Calculated properties

## tetragonal SrCaCu2Sb4 [P4mm, #99]
r2SCAN+rVV10 results
calculated density: 6.23 g/cm³
energy above the lowest-energy combination of other phases: 31 meV/atom
cohesive energy per atom: 3.53 eV/atom
DOS at E_F: 0.43 per eV per atom

## TiTeS [P3m1]
r2SCAN+D4 results
calculated density: 4.84 g/cm³
energy above the lowest-energy combination of other phases: 14 meV/atom
DOS at E_F: 0.32 per eV per atom

## orthorhombic Li2NiRuAs2 [Pmc21, #26]
r²SCAN results
calculated density: 6.13 g/cm³
energy above the lowest-energy combination of other phases: 30 meV/atom
cohesive energy per atom: 3.86 eV/atom
DOS at E_F: 0.39 per eV per atom

## hexagonal HCl [P63/mcm, #193]
r2SCAN+rVV10 results
calculated density: 1.59 g/cm³
energy above the lowest-energy combination of other phases: 22 meV/atom
cohesive energy per atom: 2.43 eV/atom
experimental value: HCl (cubic, Fm-3m): density 1.48 g/cm³ (98.36 K)

## hexagonal Er3CuSiS7 [P63, #173]
r2SCAN+rVV10 results
calculated density: 5.86 g/cm³
energy above the lowest-energy combination of other phases: -36 meV/atom
experimental value: density 5.785 g/cm³ (hexagonal, calculated from X-ray cell)

## hexagonal RbBaSb [P63/mmc, #194]
r2SCAN+rVV10 results
calculated density: 4.82 g/cm³
energy above the lowest-energy combination of other phases: -67 meV/atom
cohesive energy per atom: 2.97 eV/atom

## tetragonal Pd2PtH2 [I4/mmm, #139]
r²SCAN results
calculated density: 13.21 g/cm³
cohesive energy per atom: 3.74 eV/atom
DOS at E_F: 0.292 per eV per atom

## monoclinic La2NiFeO6 [C2/m, #12]
r²SCAN results
calculated density: 6.94 g/cm³
energy above the lowest-energy combination of other phases: 7 meV/atom
cohesive energy per atom: 6.06 eV/atom

## trigonal BaIrGeH [P3m1, #156]
r²SCAN results
calculated density: 8.10 g/cm³
energy above the lowest-energy combination of other phases: 147 meV/atom
cohesive energy per atom: 4.38 eV/atom
DOS at E_F: 0.30 per eV per atom

## monoclinic Sc2AlO3(BO3) [P21/m, #11]
PBEsol results
calculated density: 3.33 g/cm³

## CdNiF6 [P312]
r2SCAN+U results
calculated density: 4.75 g/cm³
energy above the lowest-energy combination of other phases: 8 meV/atom

## tetradymite-type Sb2Te2Se [R-3m, #166]
optB86b-vdW results
calculated density: 6.23 g/cm³
energy above the lowest-energy combination of other phases: -16 meV/atom
DOS at E_F: 0.00 per eV per atom

## orthorhombic Tl2Sn [Cmcm, #63]
r²SCAN results
calculated density: 9.87 g/cm³
energy above the lowest-energy combination of other phases: 89 meV/atom
cohesive energy per atom: 2.39 eV/atom
DOS at E_F: 0.50 per eV per atom

## tetragonal CuGaCl4 [P-42c, #112]
rev-vdW-DF2 results
calculated density: 3.14 g/cm³
energy above the lowest-energy combination of other phases: -31 meV/atom

## tetragonal Ba5Nb8O18 [P4/mmm, #123]
r²SCAN results
calculated density: 6.77 g/cm³
energy above the lowest-energy combination of other phases: 5 meV/atom
cohesive energy per atom: 6.60 eV/atom
DOS at E_F: 0.23 per eV per atom

## orthorhombic CsBr3 [Pnma, #62]
r²SCAN results
calculated density: 3.83 g/cm³
energy above the lowest-energy combination of other phases: -21 meV/atom
cohesive energy per atom: 2.27 eV/atom

## orthorhombic NaBO2 [Cmc21, #36]
r2SCAN+rVV10 results
calculated density: 2.19 g/cm³
energy above the lowest-energy combination of other phases: 57 meV/atom
cohesive energy per atom: 5.69 eV/atom
experimental value: NaBO2 (R-3c): density 2464 kg/m³, or 2.464 g/cm³ (298 K)

## rhombohedral HoCu3Br6 [R3, #146]
r²SCAN results
calculated density: 4.89 g/cm³
energy above the lowest-energy combination of other phases: 48 meV/atom

## hexagonal HgB4N4 [P-6m2, #187]
optB86b-vdW results
calculated density: 3.43 g/cm³
energy above the lowest-energy combination of other phases: 63 meV/atom

## tetragonal ThCoSi [I41md, #109]
r²SCAN results
calculated density: 9.16 g/cm³
energy above the lowest-energy combination of other phases: 58 meV/atom
cohesive energy per atom: 5.73 eV/atom
DOS at E_F: 0.68 per eV per atom

## monoclinic K2NbO3(OH) [Pc, #7]
r²SCAN results
calculated density: 3.65 g/cm³
energy above the lowest-energy combination of other phases: 7 meV/atom
cohesive energy per atom: 5.00 eV/atom

## hexagonal SrPtAs [P-6m2, #187]
r2SCAN+rVV10 results
calculated density: 8.50 g/cm³
cohesive energy per atom: 4.85 eV/atom
DOS at E_F: 0.47 per eV per atom

## orthorhombic Sb(NH2)S [Immm, #71]
optB86b-vdW results
calculated density: 3.73 g/cm³
energy above the lowest-energy combination of other phases: 111 meV/atom

## monoclinic Bi2NiTiO6 [P21/c, #14]
r2SCAN+U results
calculated density: 8.59 g/cm³